DFT results

* He<sub>2</sub>CoFeF<sub>6</sub> [No. 123]: r²SCAN+U largest atomic magnetic moment 4.06 μ_B, saturation magnetic polarisation J<sub>s</sub> 0.00 T, ferromagnetic stabilization energy relative to the lowest competing magnetic order -205 meV per magnetic atom
* La<sub>3</sub>GeC [No. 123]: r2SCAN meta-GGA theoretical density 6.44 g/cm³, cohesive energy (E<sub>coh</sub>) 5.10 eV per atom, density of states at the Fermi level 0.664 per eV per atom